| compound | space group | system | method | remark | isotropic hyperfine coupling constant of ⁶⁷Zn [MHz] | Zn-67 anisotropic HFCC A_dip (A∥ = A_iso + 2A_dip) [MHz] |
|---|---|---|---|---|---|---|
| zinc(II) oxide (ZnO) | - | zinc–oxygen divacancy (v(Zn)–v(O)), charge +2, spin 1, about Cs symmetry, nucleus: Zn with 4 O at 1.93 to 2.00 Å, 2.0 Å from the atom with the most spin, mean of 2 alike | HSE | the isotropic part lacks core polarization | -9.79 | -0.94 |
| indium gallium zinc oxide (InGaZnO4) | P2/m | osmium dopant on a gallium site (Os(Ga)), Ga and Zn ordered in rows, charge +2, spin 1/2, about Cs symmetry, nucleus: Zn with 4 O at 1.92 to 2.05 Å, 3.26 Å from the atom with the most spin, mean of 2 alike | HSE | the isotropic part lacks core polarization | 6.33 | 0.39 |
| elemental silicon (Si) | - | zinc–zinc defect pair (Zn(Si)–Zn(Si)), charge -1, spin 1/2, about C2h symmetry, nucleus: Zn with 3 Si at 2.33 to 2.38 Å and 1 Zn at 2.87 Å, part of the defect, 2.38 Å from the atom with the most spin, mean of 2 alike | r²SCAN on HSE06 geometries | probably depends on the cell's size; the isotropic part lacks core polarization | -10.9 | 5.46 |
| 4H-carborundum | - | zinc dopant on a silicon site (Zn(Si)), 4H polytype, charge +1, spin 3/2, on the hexagonal site of Si, about C3v symmetry, nucleus: Zn with 4 C at 2.06 to 2.08 Å, part of the defect, 2.06 Å from the atom with the most spin | PBEsol on HSE06 geometries | the isotropic part lacks core polarization | -14.8 | -0.33 |